DFT results

[r2SCAN+rVV10] α-cristobalite SiO2(101) with 4.9 single silanols per nm², C atom (in C6H14NSi; bonded to 2 H and 2 C; one of 2 alike) of the adsorbed product of the step O-H* + SiMe3(NC4H8) → O-SiMe2(NC4H8)* + CH4, coverage 0.61 per nm² (remark: the product may have lower forms): bond length C-H = 1.09 Å, shortest bond length C-C = 1.53 Å, longest bond length C-C = 1.55 Å, height above the adsorbate-free surface's top heavy atom = 1.8 Å
[r2SCAN+rVV10] clean CoSi2(111) surface with Si–Co–Si trilayer termination, C atom (bonded to 3 H and C; one of 3 alike) of intact adsorbed tBuNH2, coverage 0.91 per nm²: bond length C-H = 1.09 Å, bond length C-C = 1.52 Å, height above the adsorbate-free surface's top heavy atom = 3.2 Å
[r2SCAN+rVV10] bare Ru(0001), C atom (bonded to H and 2 C; one of 2 alike) of intact adsorbed aniline, coverage 0.99 per nm²: bond length C-H = 1.09 Å, shortest bond length C-C = 1.43 Å, longest bond length C-C = 1.45 Å, height above the adsorbate-free surface's top heavy atom = 2.1 Å
[r2SCAN+rVV10] bare a-InGaZnO4, C atom (bonded to 3 H and N; one of 2 alike) of intact adsorbed HNMe2, coverage 0.86 per nm² (remark: one small patch, and a learned potential made the glass): bond length C-H = 1.09 Å, bond length C-N = 1.48 Å, height above the adsorbate-free surface's top heavy atom = 1.0 Å
[r2SCAN+rVV10] Si(100)(2×1) with 0.5 ML OH and 0.5 ML H paired on each dimer, with OH confined to one side of the row, C atom (in C7H6O; bonded to H and 2 C; one of 5 alike) of reacted benzaldehyde (inserted into a surface Si-Si bond), coverage 0.85 per nm² (remark: other products may be lower): bond length C-H = 1.08 Å, bond length C-C = 1.39 Å, height above the adsorbate-free surface's top heavy atom = 2.8 Å
[r2SCAN+rVV10] hydroxylated monoclinic ZrO2 (-111) facet with 4.5 μ-OH groups per nm², C atom (in C6H17N2OZr; bonded to 2 H, N and C; one of 2 alike) of the adsorbed product of the step O-Zr(NEtMe)3* + H2O → O-Zr(NEtMe)2(OH)* + HNEtMe (earlier: Zr(NEtMe)4 binds at O-H and loses NEtMe as HNEtMe), coverage 0.75 per nm² (remark: the product may have lower forms): bond length C-H = 1.10 Å, bond length C-N = 1.45 Å, bond length C-C = 1.52 Å, height above the adsorbate-free surface's top heavy atom = 4.2 Å
[r2SCAN+rVV10] bare (0001) surface of α-Al2O3, C atom (in C4H12NSi; bonded to 3 H and Si; C-Si 1.86 Å) of the adsorbed product of the step SiMe2(NMe2)2 → SiMe2(NMe2)* + NMe2*, coverage 0.73 per nm² (remark: the product may have lower forms): bond length C-H = 1.09 Å, height above the adsorbate-free surface's top heavy atom = 2.5 Å
[r2SCAN+rVV10] Mo(110) slab with a p(2×1) array of O adatoms in threefold-coordinated hollows (½ monolayer), C atom (bonded to 3 H and N; one of 4 alike) of intact adsorbed SiMe2(NMe2)2, coverage 0.89 per nm²: bond length C-H = 1.09 Å, bond length C-N = 1.48 Å, height above the adsorbate-free surface's top heavy atom = 1.8 Å